Simulation summary

When the aqueous conversion of [Te(H2PO4)(OH)3] (seesaw, singlet, ligand bound by 1 phosphoryl O, protonated at phosphoryl O ×2) to [Te(H2PO4)(OH)3(H2O)2] (octahedral, singlet, ligand bound by 1 phosphoryl O, protonated at phosphoryl O ×2) (balanced by liquid water; ligand, in any protonation state: phosphate) is calculated with LC-ωPBE-D3(BJ)/SMD//B3LYP-D4 with no outer waters (remark: not checked against measurements), the standard Gibbs energy change at 25 °C is 23.6 kJ/mol.
We ran harmonic transition-state theory on rev-vdW-DF2 on *C₂H₆ → *C₂H₅ + *H over W(110) (remark: this method missed its lab check on barriers) and found that its log10 of the forward rate constant in s⁻¹ (200 °C) is 6.4, its log10 of the forward rate constant in s⁻¹ (300 °C) is 7.3, its log10 of the forward rate constant in s⁻¹ (400 °C) is 8.0, its log10 of the backward rate constant in s⁻¹ (300 °C, per site at unit coverages) is 1.4 and its log10 of the reaction probability per collision from the gas (300 °C) is -4.8.
We ran HISS on the vacancy–Se complex (V_As–Se_As) in GaAs (spin magnetic moments of 1 and 0 μB in charge states -1 and -2, respectively, metastable in charge state -1) (remark: one charge is never the lowest (negative U); the same atoms are lower as another defect; it has rearranged away from the named sites; such values missed their lab check) and found that its vertical emission energy if radiative (electron capture at charge -1) is 0.75 eV, its vertical photoionization energy (electron release from charge -2) is 1.18 eV, its vertical emission energy if radiative (hole capture at charge -2) is 0.54 eV and its vertical photoionization energy (hole release from charge -1) is 0.97 eV.
We ran r2SCAN on HSE06 geometries on Os on Hf's site in monoclinic HfO2 (P21/c) (charge +3, spin 1/2, about C1 symmetry) and found that its net spin on all the Hf atoms is 0.01 electrons, its net spin on all the O atoms is 0.36 electrons and its net spin on all the Os atoms is 0.62 electrons.